* trigonal magnesium tantalate (P321): DFT-r2SCAN net spin moment 0.00 Bohr magnetons per atom
* Bi3Mn2SbS8 (Cm): DFT-HSE06 computed Eg 1.65 eV
* monoclinic NaO3Os (P21/m), (100) slab: PET-MAD, on structures that it relaxed and DFT didn't (remark: on (100), next to Na and O) H2 dissociation barrier starting from the gas-phase molecule, with energies and relaxed structures from a machine-learned interatomic potential 1.92 eV, energy barrier for H2(ads) dissociation from a machine learning force field (MLFF), with structures optimised by the same model 2.02 eV, energy of the H2 dissociation transition state, optimised and evaluated with a machine-learned interatomic potential 1.92 eV
* orthorhombic NiTa (Cmcm): DFT-r2SCAN shear modulus of elasticity 67 GPa, Young's modulus 183 GPa
* orthorhombic N7NaZr5 (Cmcm): DFT-r2SCAN crystal density 5.61 g/cm3, E_hull (compound itself excluded from the hull) 86 meV/atom, atomization energy per atom 6.47 eV per atom
* monoclinic Cs2Ge3S12Sc12 (C2/m): DFT-r2SCAN E_surf for the lowest-energy termination of the most easily formed face 0.25 J m-2
* cubic HfLa3Mg3NbO12 (Ia-3): DFT-HSE06 computed lowest direct bandgap 5.37 eV
* tetragonal AlGeLaO6Sr (P42/mmc), (102) slab: DFT-r2SCAN (remark: may be polar) surface formation energy 2.27 J m-2
* KLa2Te3 (P-3m1), (10-11) surface: r2SCAN+rVV10 surface formation energy 0.57 J m-2
* Ti6WO3 (P63/mmc), (11-23) surface: DFT-r2SCAN surface formation energy 2.30 J m-2
* trigonal Ge2LiNi2 (P-3m1), (11-20) slab, no spin: DFT-r2SCAN E_vac − EF 4.17 eV
* monoclinic Cu3K3S7W2 (P21): DFT-r2SCAN K0 20 GPa
* monoclinic F6H4O20Th5Y10 (C2/m): DFT-HSE06 computed lowest direct bandgap 5.56 eV, computed fundamental gap including spin–orbit effects 5.28 eV, crystal density 6.78 g/cm3, E_hull (compound itself excluded from the hull) 27 meV/atom
* monoclinic Al2LiNaO4 (P2/m): DFT-r2SCAN formation energy -2.85 eV per atom
* monoclinic Ga2Ge3MgNi8Zn10 (Cm): r2SCAN+rVV10 K0 139 GPa
* Cs2Mg2CoSb3O12 (P-1): DFT-r2SCAN formation energy -1.90 eV per atom